Calculated properties

formula & space group & case & method & result \\
\hline
orthorhombic FeSb & Cmcm & +1% biaxial strain in the (001) plane, other dimensions held & GGA-PBEsol & mean distance to the nearest neighbour 2.552 Å; shortest distance from Fe to its first shell of neighbours 2.489 Å; longest distance from Fe to its first shell of neighbours 2.618 Å \\
trigonal ordered AlTe0.25Se0.25S0.5 & P3m1 & on the lattice of Ga4TeSeS2 & PBE+D3(BJ) & mean distance to the nearest neighbour 2.450 Å; mean distance from the Al site to its 4 nearest neighbours 2.481 Å \\
orthorhombic VW2 & Fmmm & +1.6% biaxial strain in the (001) plane, other dimensions held & GGA-PBEsol & mean distance to the nearest neighbour 2.646 Å; shortest distance from W to its first shell of neighbours 2.646 Å; longest distance from W to its first shell of neighbours 3.173 Å \\
BiSb3Se4Te2 & - & 2D slab, +1.6% biaxial strain in its plane & GGA-PBE & mean distance to the nearest neighbour 2.856 Å; height between the outermost atoms 7.152 Å; shortest distance from Sb to its first shell of neighbours 2.704 Å; longest distance from Sb to its first shell of neighbours 3.148 Å \\